Calculated properties

crystal; space group; case; theory; remark; result
PdNiCuSn; Pmmm; +3.6% shear strain between [001] and [010]; r2SCAN-L; -; calculated E_gap 0.00 eV
Cd2Pb2SSe2Te; Amm2; -; OFR2; doubtful; direction-averaged hole mass mh (harmonic mean) 0.675 m₀
NbIr3Ga2; P4/mmm; at 5 GPa; optB88-vdW; -; mean density of states in a window of roughly ±0.2 eV centred on EF 0.302 states/eV per atom
SrSnOSe2; P2_12_12_1; -; HSE; -; effective mass of electrons 0.28 m₀
Hg2Zn3Te5; I-4m2; -3% biaxial strain in the (001) plane; GGA-PBEsol; doubtful: the gap is so narrow that the bands may be crossed or inverted; calculated E_gap 0.14 eV
Ni5Sn2; P4/mmm; -; optB86b-vdW; -; mean density of states in a window of roughly ±0.2 eV centred on EF 0.441 states/eV per atom
CuS2O7; P-1; -; vdW-DF2; -; net magnetic moment μ 0.10 μ_B/atom
VMnCo4Ga2; R-3m; -1.5% biaxial strain in the (0001) plane; r²SCAN; -; "lattice parameter along the a axis 3.976 Å; cell length c 40.23 Å; D_calc 8.702 g/cc; mean nearest-neighbour (NN) spacing 2.424 Å; shortest bond length from V to its first coordination sphere 2.410 Å; longest V–X distance (X = first-shell neighbor) 2.534 Å"